transition-state theory on ωB97M-V//r2SCAN+rVV10 with a CCSD(T) cluster correction gives the etch step (*O)3SiF + CH2F2(g) → (*O)2SiF2 + *OCH2F (CH2F2 breaking the Si-O back bond) on hydroxylated low-cristobalite SiO2(101) with 4.9 non-geminal silanols per nm² (1.63 nm² surface cell) (remark: r2SCAN+rVV10 missed its lab check on barriers) a log10 of the reaction rate per free site (s⁻¹) from the gas at 1 Torr and 25 °C of -41.5, a log10 of the reaction rate per free site (s⁻¹) from the gas at 1 Torr and 250 °C of -23.1, a log10 of the reaction rate per free site (s⁻¹) from the gas at 1 Torr and 600 °C of -13.0, a log10 k_ads→TS (s⁻¹) at 25 °C, adsorbed state as reactant of -36.7, a log10 k_ads→TS (s⁻¹) at 250 °C, adsorbed state as reactant of -16.0 and a log10 k_ads→TS (s⁻¹) at 600 °C, adsorbed state as reactant of -4.9. HSE06//r2SCAN+rVV10 gives the reaction HCl(g) → HCl(surface, split or whole) on structurally rearranged OH-functionalized amorphous InGaZnO4 that has adsorbed 1.7 HCl molecules per square nanometer (1.16 nm² surface cell) (remark: not checked against measurements; a rebuilt layer, which a real surface needn't reach; one patch of a glass that a learned potential made) a mean reaction energy between zero coverage and this coverage of -1.62 eV and a mean energy of reaction for raising the coverage from 0.9 per nm² to this value of -1.49 eV. rev-vdW-DF2 gives Ru(dmbd)(CO)3 adsorbed on Ru(0001) precovered with 3.8 NH per nm² (1.59 nm² cell, dmbd: 2,3-dimethylbutadiene) a Bader charge on the adsorbate (net) of -1.18 e, a ΔΦ (after minus before adsorption) of 0.03 eV and a highest harmonic vibrational frequency of the adsorbate of 3126 cm^-1. HSE06 hybrid DFT gives PtBi2 [Pbca] (r2SCAN-relaxed structure, a < b < c) (remark: without dispersion, so weakly bound layers or chains may lie too far apart) a ⟨v_F⟩ of 6.08 ×10⁵ m/s.